* tetragonal Ba3Sc2Te2O12 (P4_2/mcm): r2SCAN calculated electronic band gap 3.41 eV
* monoclinic SrLa3V4O12 (strontium lanthanum vanadium oxide) (Pm): r2SCAN calculated electronic band gap 0.00 eV
* TaSe2Br2 (C2/m): HSE06 calculated electronic band gap 1.51 eV
* rhombohedral AgIn27As27I (R3): HSEsol calculated electronic band gap 0.44 eV
* BiScO4 (P2/c): HSE06 calculated electronic band gap 2.58 eV
* Ni4Al5 (I4/mmm): r2SCAN calculated electronic band gap 0.00 eV
* KNaTlGaF6 (P42/mmc): r2SCAN calculated electronic band gap 5.53 eV
* CsScF4 (P-62m): r2SCAN calculated electronic band gap 7.20 eV
* Mg3Al2O3N2 (R3m): HSE06+D3 calculated electronic band gap 5.45 eV
* NaBa6Nb(BO3)6 (R-3): r2SCAN+rVV10 calculated electronic band gap 3.29 eV
* CsNbO3 (P4mm): HSE06 calculated electronic band gap 3.07 eV
* monoclinic La2Ta2O7Cl2 (C2/m): HSE06 calculated electronic band gap 4.27 eV
* Sr7Si21N32 (Cm): G0W0 with spin-orbit coupling calculated electronic band gap 4.32 eV
* CePd4Al8 (I4/mmm): r2SCAN calculated electronic band gap 0.00 eV
* AgScTe2 (P-3m1): HSE06 with spin-orbit coupling calculated electronic band gap 0.54 eV
* monoclinic Na2NbSbO6 (P2_1/c): HSE06 calculated electronic band gap 4.34 eV